sodium-doped HfO2 in the polar Pca2_1 phase, Na on 6.25% of cation sites with compensating V_O on 4.69% of O sites, fully relaxed, one Hf30Na2O61 special quasirandom structure (SQS), single-domain, x_1 along the long axis and x_3 along P, with P referenced to fluorite / DFT-LDA (remark: not checked against measurements; the polar phase is strongly distorted) / elastic stiffness constant C44: 69 GPa / elastic stiffness constant C55: 68 GPa / elastic stiffness constant C66: 91 GPa
CoSi2 (Fm-3m), Cd on Co's site, rich limits set by the pure elements or spontaneous vacancies, ignoring other compounds / r2SCAN meta-GGA (remark: not checked against measurements) / dissolution energy of Cd from bulk Cd (Co-rich): 3.84 eV / dissolution energy of Cd from bulk Cd (Si-rich): 2.61 eV
amorphous 1:1:4 indium-gallium-zinc oxide, In atom (with a share of the trapped electrons; neighbours O at 2.07, 2.12, 2.30 and 2.40 Å; nearest metal In at 2.75 Å; 2.91 Å from the defect) at interstitial H (charge -1; as a hydroxyl; nearest metals Zn at 2.5 Å, In at 2.6 Å, Zn at 2.9 Å, In at 2.9 Å and Zn at 3.4 Å) / r2SCAN meta-GGA (remark: such values missed their lab check, which had only other elements; a learned potential made the glass; metals trap two of the electrons, and in HSE06 such forms are almost never as stable as charge +1; includes a lasting rearrangement of the glass) / ¹¹⁵In NMR quadrupolar coupling parameter C_Q: -331 MHz / asymmetry ηQ of the quadrupole coupling tensor: 0.47
4H-SiC(000-1):H (1 ML, one H per top C atom), etch step (*Si)3CH + OH(g) → (*Si)3C• + H2O(g) (OH• taking H), A = 0.98 nm² per surface cell / HSE06-D3(BJ)//r2SCAN+rVV10 with a CCSD(T) cluster correction (remark: not checked against measurements; its electronic state is in doubt; on the hexagonally stacked one of this polytype's two terraces; the gas has taken charge in one state, which semilocal DFT tends to put too low) / initial-state adsorption energy E_ads (negative values indicate binding): -0.08 eV
beta-Ga2O3 (C2/m), Al on Ga's site next to Ca on Ga's site, charge -1, on the Ga site with 6 O at 1.94 to 2.07 Å / r2SCAN meta-GGA (remark: such values missed their lab check) / initial-state O 1s core-level binding energy shift relative to the pristine crystal for an atom 1.3 Å from the defect center: -1.37 eV / initial-state O 1s core-level binding energy shift relative to the pristine crystal for an atom 1.5 Å from the defect center: -0.92 eV / initial-state O 1s core-level binding energy shift relative to the pristine crystal for an atom 2.4 Å from the defect center: -0.43 eV / initial-state O 1s core-level binding energy shift relative to the pristine crystal for an atom 2.5 Å from the defect center: -0.50 eV / O 1s binding energy shift from the defect-free crystal in the initial-state approximation, for one atom 2.7 Å from the defect centre (lower value of 2 site types at this distance): -1.21 eV / initial-state O 1s core-level binding energy shift relative to the pristine crystal for an atom 2.7 Å from the defect center (higher value of 2 inequivalent site types at that distance): -0.85 eV
h-boron nitride (P63/mmc), H–Mg defect pair (H_i–Mg_B), experimental cell, Q = +1, pseudo-Cs symmetry (strictly C1) / HSE06 hybrid DFT / length of the defect's H-N bond: 1.017 Å / H···N distance from the defect H atom to the nearest acceptor it points toward: 2.124 Å
SiO2/Si3N4, N atom (bonded to 3 Si at 1.68 to 1.77 Å; bonded to the added Si; 6.5 Å into the amorphous Si3N4 from the other interface) at interstitial Si (charge 0; 6.6 Å into the amorphous Si3N4 from the interface) in a stack / r2SCAN ΔSCF on HSE06 geometries (remark: atoms' shifts narrowly missed their lab check; one small model of the interface; includes a wider rearrangement of the stack; a bond of the stack has broken; not converged with the cell's size) / EB(N 1s, with defect) − EB(N 1s, same atom without defect): -0.65 eV
corundum (alumina), Sn substituting for Al (Sn_Al), net spin moment: 0 μB for charge +1, 1 μB for charge 0 / r2SCAN meta-GGA (remark: one charge is never the lowest (negative U); from an extrapolated curve; such barriers missed their lab check, and real ones can be far lower) / electron capture barrier Eb (classical, CCD, initial charge state q = +1): 0.02 eV
SH/H-terminated Ge(100)-(2×1) (one of each per dimer, all SH on the same side of the dimer row), band of the bend of SH bonded to Ge (the higher in wavenumber of 2 such; one mode per cell) at the reacting site before the step S-H* + SiMe3(NMe2) → S-SiMe3* + HNMe2, A_cell = 1.3 nm² / DFT (PBEsol) (remark: not checked against measurements; rough, from few k-points) / infrared band strength per cell, summed over the two in-plane axes: 140 km/mol
clean (110) surface of InP, Si atom (in Cl3Si; bonded to 3 Cl, and to P of the surface) of the adsorbed product of the step Si2Cl6 → SiCl3* + SiCl3* (SiCl3 = trichlorosilyl), adsorbate coverage of 0.68 per nm² / PBEsol ΔSCF on r2SCAN+rVV10 geometries (remark: not checked against measurements; the product may have lower forms) / Si 2p3/2 CLS vs. the Si site with 3 Cl and one Si as bonded neighbors in gas-phase Si2Cl6: -1.37 eV
monoclinic hafnium oxide (P21/c), Nb–In defect pair (Nb_Hf–In_Hf), spin magnetic moments of 1 and 2 μB in charge states -1 and -2, respectively, metastable in charge state -1 / HSE06 hybrid DFT (remark: the pair isn't bound at some charges; the host also self-traps holes; such values missed their lab check) / PL band width W(0 K) for hole capture by the -2 state: 0.55 eV
Ag diffusion along the coincidence interface of Ir(111) with O-terminated α-quartz SiO2(0001), matched at 13:4 surface cells, rotated by 13.9°, SiO2 strained by -0.4% and -0.4% / r2SCAN meta-GGA (remark: this method missed its lab check; an idealized interface) / segregation energy relative to the most stable site in bulk Ir (negative = favourable): -1.73 eV
bixbyite indium oxide (Ia-3), Os substituting for In (Os_In), S = 3/2 center of charge +2 and roughly S6 symmetry, on the In site coordinated by 6 O at 2.18 Å on average / r2SCAN on HSE06 geometries / net unpaired spin on all indium atoms combined: 0.10 electrons / net unpaired spin on all oxygen atoms combined: 0.89 electrons / net unpaired spin on all osmium atoms combined: 2.01 electrons
diamond cubic silicon (Fd-3m), C–In defect pair (C_i–In_Si), net spin moment: 1 μB for charge 0, 0 μB for charge -1 / HSE06 hybrid DFT (remark: such values missed their lab check) / FWHM at 0 K of the luminescence from electron capture by a centre of charge 0: 0.13 eV / PL band width W(0 K) for hole capture by the -1 state: 0.13 eV
siloxane-terminated α-quartz SiO2(0001), bare, etch step (*O)3SiF + HF(g) + HF(g) → (*O)2SiF2 + *OH + HF(g) (HF breaking the Si-O back bond, with a second HF as the proton's relay; once the site has reacted with 1 HF), 1.44 nm² slab model / r2SCAN+rVV10 / outward surface dipole change per cell from before to after the step, with any gas-phase product removed: 0.03 e Å
MgO (Fm-3m), Na on Mg's site next to Ti on Mg's site, charge -1, spin 1, about C2v symmetry, nucleus: O with 5 Mg at 2.07 to 2.13 Å and 1 Ti at 2.17 Å, 2.17 Å from the atom with the most spin, mean of 2 alike / DD-PBE0 on HSE06 geometries / ¹⁷O Fermi contact term: 1.17 MHz / electron–nuclear dipolar coupling constant T for ¹⁷O (A∥ = A_iso + 2T): -1.70 MHz / N↑ − N↓ in the atom's Voronoi cell: 0.030 electrons
gas-phase ion-pair formation e⁻ + MnCp(C2Me2)(CO) → MnCp(C2Me2)⁻ + CO⁺ + e⁻, C2Me2: 2-butyne / PBE0-D3(BJ)//ωB97X-D3(BJ) (remark: not checked against measurements; a ground state's spin is unsure) / thermochemical threshold Eth(0 K): 14.49 eV
an O vacancy with added N near the interface of amorphous Al2O3 on bixbyite In2O3(001), 2.4 Å into the bixbyite In2O3 from interface 1 / r2SCAN meta-GGA (remark: one site in one model; shallow levels aren't counted; the passivant doesn't stay bonded at the defect; the defect moves or rebonds away from this site; includes a wider rearrangement of the stack; a more oxidized form may be more stable) / net charge of the most stable defect state at EF − EV = 0 in bixbyite In2O3: 5 e
gas-phase dissociative electron attachment e⁻ + Sn(Me-amd)2 → Sn(Me-amd)⁻ (rearranged) + Me-amd, Me-amd: N,N'-dimethylacetamidinato / B2GP-PLYP-D3(BJ)//ωB97X-D3(BJ) (remark: not checked against measurements; a ground state's spin is unsure) / thermochemical threshold Eth(0 K): 3.23 eV
Ir (Fm-3m), (110) surface, unreconstructed / r2SCAN+rVV10 on rescaled PBEsol geometries (remark: not checked against measurements) / surface energy σ: 3.5 J/m²
clean monoclinic ZrO2(-111) surface, surface Zr atom (bonded to 6 O, and to F of the adsorbate; 1.3 Å below the adsorbate-free surface's top heavy atom) beside reacted SiMe3F (split into C3H9Si (on O) and F (on Zr)), adsorbate coverage of 0.75 per nm² / r2SCAN ΔSCF on r2SCAN+rVV10 geometries (remark: its lab check passed, but had no case like this; other products may be lower; less sure for a transition metal in a compound) / zirconium 3d5/2 core-electron binding energy shift (ΔCEBE) from the same level in the substrate: 0.12 eV / initial-state contribution to the Zr 3d5/2 core-level shift relative to the substrate peak: -0.03 eV / final-state contribution to the Zr 3d5/2 core-level shift relative to the substrate peak: 0.15 eV
HF2⁻-induced splitting of AlF2(H2O)-NHAl(OH)2(H2O) (AlN model cluster) at its Al–N bond under aqueous conditions, extra explicit waters: 3, etchant: 1 M, path: new group binds to the metal first / ωB97M-V/SMD//B3LYP-D4 (remark: this method missed its lab check; the metal has fewer neighbors than in many solids, so may react far more easily than its film; the metal may hold too few waters; ωB97M-V's barriers on metals are below measured ones; forms with a further bridge, which can be much lower, were left out) / Gibbs free energy barrier at 25 °C (largest rise from the reactants or any preceding minimum): 35.4 kJ mol⁻¹ / log10 of the Eyring rate constant per bond (s⁻¹) at 25 °C and 1 M etchant: 6.6
interstitial H near the interface of Si3N4 on the polar faces of Al0.25Ga0.75N, 5.7 Å into the amorphous Si3N4 from interface 2, the N face, (000-1), of Al0.25Ga0.75N against Si3N4, bonded to 1 N at charge +1, bonded to 1 Si at charge -1, Fermi level at the VBM of Al0.25Ga0.75N, against H2 molecules / HISS (remark: one site in one model; its rebonding leaves an atom further out short of a bond; the H stays a proton, with its electrons on the stack's own atoms; not checked against measurements) / ΔEf, charge state 0: 2.22 eV
a parallel bilayer of CdCl2 on HfSe2 midway between AbC AbC and AbC BcA stacking, sites lettered from the bottom, anions in capitals, strained to a common lattice / rev-vdW-DF2 (remark: not checked against measurements) / dipole potential step (upper vacuum relative to lower vacuum): 46.2 mV
amorphous In-Zn oxide (In:Zn = 1:3), O atom (bonded to 3 In and 2 Zn; to 3 In and 1 Zn without the defect; 3.08 Å from the defect) at interstitial H (charge -1; as a hydroxyl; nearest metals In at 2.6 Å, Zn at 2.7 Å, In at 2.7 Å, Zn at 2.9 Å and Zn at 2.9 Å) / r2SCAN meta-GGA (remark: not checked against measurements; a learned potential made the glass; it may ionize in a larger cell; metals trap two of the electrons, and in HSE06 such forms are almost never as stable as charge +1; includes a lasting rearrangement of the glass; without the cell's charged background, about 0.2 eV higher per unit of positive charge; with the core hole its sign may differ) / O 1s XPS binding energy shift (initial-state approximation) referenced to the mean of all O sites in the defect-free film: -0.38 eV / initial-state O 1s core-level binding energy shift relative to the same atom in the defect-free structure: -0.02 eV
reaction Ru(C6H6)(chd)* + O* → Ru(cyclo[CCHCHCHCHCH])(chd)* + OH* on Ru(0001) precovered with 7.5 O per nm², 1.59 nm² cell, chd: 1,3-cyclohexadiene / harmonic transition-state theory on rev-vdW-DF2 (remark: this method missed its lab check on clean surfaces' barriers; a lower path, on which other bonds change too, may exist; may be too fast, as any rise to the separated fragments isn't counted) / log10 of the site-normalized forward rate constant in s⁻¹ at unit coverages, 200 °C: -2.5 / log10 of the site-normalized forward rate constant in s⁻¹ at unit coverages, 300 °C: 0.2 / log10 of the site-normalized forward rate constant in s⁻¹ at unit coverages, 400 °C: 2.1
reaction Ni(cyclo[CCHCHCHCH])(NO)* → Ni(NO)* + cyclo[CCHCHCHCH]* on Ni/Si-terminated NiSi(010) (axes b < a < c) / harmonic transition-state theory on optB88-vdW//rev-vdW-DF2 (remark: the same calculation in rev-vdW-DF2 missed its lab check on barriers) / log10(k_rev/s⁻¹) at 300 °C, per site at unit coverages: 11.6
amorphous indium gallium oxide with an atomic In:Ga ratio of 1:1, O atom (bonded to 2 In and 2 Ga; 3.89 Å from the defect) at interstitial H (charge -1; as a hydroxyl; nearest metals Ga at 2.3 Å, Ga at 2.6 Å, In at 2.6 Å, Ga at 2.6 Å and In at 2.7 Å) / r2SCAN meta-GGA (remark: such values missed their lab check; a learned potential made the glass; metals trap two of the electrons, and in HSE06 such forms are almost never as stable as charge +1; includes a lasting rearrangement of the glass) / oxygen-17 quadrupolar coupling C_Q: -2.08 MHz / asymmetry ηQ of the quadrupole coupling tensor: 0.50
amorphous 3:1:2 indium-gallium-zinc oxide, Ga atom (bonded to 4 O; 3.81 Å from the defect) at interstitial H (charge +1; as a hydroxyl; nearest metals Zn at 2.3 Å, Zn at 2.5 Å, Zn at 2.8 Å, Ga at 3.1 Å and Zn at 3.1 Å) / HSE06 on r2SCAN geometries (remark: such values missed their lab check; a learned potential made the glass) / C_Q(⁷¹Ga): 11.1 MHz
carbon (C) (Fd-3m), substitutional Pd atom (Pd_C), charge 0, spin 1, about C3v symmetry, nucleus: Pd with 7 C at 1.85 to 2.50 Å, part of the defect and with the most spin / HSE06 hybrid DFT (remark: transition-metal guests' couplings missed their lab check; the orbital term is left out, and may be large) / anisotropic hyperfine parameter b for ¹⁰⁵Pd (A∥ = a + 2b): 30.0 MHz
amorphous indium gallium oxide with an atomic In:Ga ratio of 2:1, O atom (bonded to 1 In and 2 Ga at 1.80 to 2.13 Å), quenched sample no. 6, free of defects / r2SCAN meta-GGA (remark: such values missed their lab check; a learned potential made the glass) / oxygen-17 quadrupolar coupling C_Q: 5.97 MHz / asymmetry ηQ of the quadrupole coupling tensor: 0.31
O-vacancy–2F complex near the interface of an orthorhombic HfO2(100) layer on amorphous SiO2, 0.7 Å deep in the o-phase HfO2, relative to interface 1 / r2SCAN meta-GGA (remark: one site in one model; a lower state of another sort isn't counted; includes a wider rearrangement of the stack; not checked against measurements) / binding energy of 2 F relative to free atoms (positive = bound), in charge state +2 before and after: 6.59 eV / binding energy (positive if bound) relative to 2 free F atoms (Fermi level at the VBM of orthorhombic HfO2): 6.59 eV / binding energy (positive if bound) relative to 2 free F atoms (Fermi level at mid-gap of orthorhombic HfO2): 9.66 eV